{"compound": "CaYPt2", "space_group": "Cmcm", "method": "DFT (r2SCAN)", "D_calc [g cm⁻³]": 9.52, "signed distance to the hull of all other phases (positive above) [meV per atom]": 28, "cohesive energy [eV per atom]": 5.53, "density of states at the Fermi level [per eV per atom]": 0.48}